Simulation summary

compound; space group; method; result
Hf2ZrVN2; Pm; r2SCAN; average distance from the Zr site to its 3 nearest neighbors 2.262 Å
MgLu2CoO6; R-3; HSE06; magnetization M 0.10 μB per atom
SrCa5Te6; C2/m; PET-OMat-S (machine-learned potential); bulk modulus 35 GPa
Ga3Al5P8; P3m1; GLLB-SC; calculated smallest valence-to-conduction band gap at the same k-point 2.821 eV
MoSi2; P4/mmm; LDA; lowest q = 0 optical phonon frequency ν_opt (minus sign if imaginary) 215.8 cm^-1
Ba2FeO2F2; I4/mmm; r2SCAN; lowest q = 0 optical phonon frequency ν_opt (minus sign if imaginary) 89.71 cm^-1
ScIrGa; P-6m2; r2SCAN; formation enthalpy -0.88 eV atom⁻¹
Ca2HgCuP2; P-6m2; LDA; electronic DOS in a window of about ±0.2 eV centered on the Fermi energy 0.477 states/eV per atom
KIrTe2; P-3m1; optB88-vdW; "directionally averaged hole effective mass (harmonic mean) 1.274 m₀; Voigt–Reuss–Hill shear modulus 28.47 GPa; isotropic Young's modulus in the Voigt–Reuss–Hill (VRH) scheme 71.88 GPa; elastic tensor component C11 104.0 GPa; elastic tensor component C12 37.80 GPa"
FrCsAgInCl6; F-43m; PBEsol; formation enthalpy -1.44 eV atom⁻¹
MgHgSe2; I-42d; PBEsol; "lowest q = 0 optical phonon frequency ν_opt (minus sign if imaginary) 28.04 cm^-1; average lattice thermal conductivity at 300 K 1.097 W m⁻¹ K⁻¹; lattice contribution to the thermal conductivity normal to the c axis at 300 K 1.095 W m⁻¹ K⁻¹; lattice thermal conductivity (κ_xx + κ_yy + κ_zz)/3 at 300 K with one isotope per element 1.105 W m⁻¹ K⁻¹"
MgScCu2Ga2; P-3m1; LDA+SOC; electronic DOS in a window of about ±0.2 eV centered on the Fermi energy 0.449 states/eV per atom